Q: What does HSE06 give for Ba5Cr2O7 (space group Immm, No. 71)?
A: The calculated band gap is 1.95 eV.

Task: estimate the r²SCAN result for AlCoIr6 (space group P4/mmm, No. 123).
Answer: calculated band gap 0.00 eV

Q: What does HSE06 give for Ge4InKSe10 (space group I-4, No. 82)?
A: The calculated band gap is 2.61 eV.

Task: estimate the HSE06 result for Al6As4Se4Zn (space group F-43m, No. 216).
Answer: calculated band gap 2.15 eV

Q: What does r2SCANh give for O48OsTe11W4 (space group P-1, No. 2)?
A: The calculated band gap is 1.22 eV.

Task: estimate the r²SCAN result for BaLaLuO3ReSi (space group P4/nmm, No. 129).
Answer: calculated band gap 0.00 eV

Q: What does r2SCAN+rVV10 give for AlCsTa4Te4 (space group Immm, No. 71)?
A: The calculated band gap is 0.00 eV.

Task: estimate the HSE06 result for HfLi2Se3 (space group C2/m, No. 12).
Answer: calculated band gap 2.02 eV